ZnGa2Te4 (Pc, no. 7); r2SCAN+rVV10; net moment: 0.00 μB/atom